Sr2AlTiS5 (Cmc21) by r²SCAN → largest magnetic moment from the spin density integrated over an atomic sphere 0.79 μ_B, mean spin-splitting energy over the uppermost 1 eV of the occupied bands 0.001 eV, average spin splitting in the lowest 1 eV of unoccupied states 0.001 eV, energy change from the most favourable altermagnetic order to the most favourable competing order 0.0 meV per magnetic atom
CuNiF4 (P21/c) by r2SCAN+U → largest magnetic moment from the spin density integrated over an atomic sphere 1.74 μ_B, mean spin-splitting energy over the uppermost 1 eV of the occupied bands 0.037 eV, average spin splitting in the lowest 1 eV of unoccupied states 0.013 eV, energy change from the most favourable altermagnetic order to the most favourable competing order 2.2 meV per magnetic atom
MgV6O5F19 (P1) by r2SCAN+U+rVV10 → largest magnetic moment from the spin density integrated over an atomic sphere 0.73 μ_B
CaLaMnMoO6 (Pc) by r2SCAN+U → largest magnetic moment from the spin density integrated over an atomic sphere 4.12 μ_B, energy change from the most favourable altermagnetic order to the most favourable competing order -5.2 meV per magnetic atom
V4CrAl (C2/m) by r²SCAN → largest magnetic moment from the spin density integrated over an atomic sphere 2.05 μ_B
Lu3Co (Pnma) by r²SCAN → largest magnetic moment from the spin density integrated over an atomic sphere 0.38 μ_B
LaCo3Cu2 (P6/mmm) by r²SCAN → largest magnetic moment from the spin density integrated over an atomic sphere 1.72 μ_B
Sc4Mg3Co2 (P2/m) by r²SCAN → largest magnetic moment from the spin density integrated over an atomic sphere 1.13 μ_B
Ti2VGa (P4/mmm) by r²SCAN → largest magnetic moment from the spin density integrated over an atomic sphere 1.61 μ_B
Cr2B3 (Cmcm) by r²SCAN → largest magnetic moment from the spin density integrated over an atomic sphere 1.69 μ_B
Fe(BF4)3 (P63/m) by r2SCAN+U+rVV10 → largest magnetic moment from the spin density integrated over an atomic sphere 4.17 μ_B
ZnScCrO4 (Imma) by r2SCAN+U → largest magnetic moment from the spin density integrated over an atomic sphere 2.43 μ_B, energy change from the most favourable altermagnetic order to the most favourable competing order -2.6 meV per magnetic atom